At the PET-OMat-S (machine-learned potential) level, Ti$_{8}$V (I4/mmm) shows a cell volume per atom of 17 Å3/atom.